| Crystal | Symmetry | System | measured | Functional | Remark | Result |
|---|---|---|---|---|---|---|
| wurtzite ZnS | - | - | band gap = 3.91 eV (2H, 2 K, gap at Gamma) | GGA-PBEsol | - | computed bandgap 2.15 eV |
| Zn$_{2}$YLaCs$_{2}$Te$_{6}$ | C2/m | - | - | GGA-PBE | - | length of lattice vector a 17.29 Å; cell length b 4.518 Å; lattice parameter c 11.99 Å; ρ 4.927 g/cm^3; mean nearest-neighbour distance 2.977 Å; β angle of the conventional unit cell 90.61 ° |
| AlBi2FeO6 | No. 12 | under an applied pressure of 4 GPa | - | GGA-PBEsol | - | DOS near E$_{F}$ (about ±0.2 eV) 0.281 states/eV per atom; degree of spin polarisation around E$_{F}$ -59.48 % |
| Mn$_{4}$Fe$_{3}$PtO$_{12}$ | P$\bar{1}$ | - | - | r²SCAN | - | maximum spin magnetic moment on a single atom 4.590 μ_B |
| Zn$_{7}$HgSeTe$_{7}$ | Pm | +2% strain applied along the [001] axis | - | r²SCAN | - | length of lattice vector a 7.446 Å; cell length b 4.294 Å; lattice parameter c 14.49 Å; ρ 5.846 g/cm^3; mean nearest-neighbour distance 2.628 Å; shortest Te–X distance (X in the first shell) 2.628 Å |
| Ti$_{2}$ZrHfO$_{8}$ | P422 | -1.5% strain applied along the [110] axis | - | SCAN | - | electron effective mass m* 3.35 m_0 |
| LiCl | P63mc | - | - | r²SCAN | - | electron effective mass m* 0.53 m_0 |
| rutile VO$_{2}$ | P4$_{2}$/mnm | alternating spin-up and spin-down (101) planes | - | DFT-LDA | doubtful: it includes the strain energy of another functional's geometry | relative energy vs. FM start 20.48 meV per V atom |